lithium lutetium yttrium oxide Li4Lu3YO8 [P-4m2, no. 115]
functional: r2SCAN
ε_elec from r2SCAN: 3.62

rubidium lanthanum oxide RbLa3O5 [P63mc, no. 186]
functional: r2SCAN
volume: 18.4 Å3/atom

AsHBr2 [P21, no. 4]
functional: HSE06
calculated smallest valence-to-conduction band separation at the same k-point: 3.58 eV

Sr2C4O4N4 [P1, no. 1]
functional: r2SCAN+rVV10
energy above the convex hull of competing phases: 55 meV atom⁻¹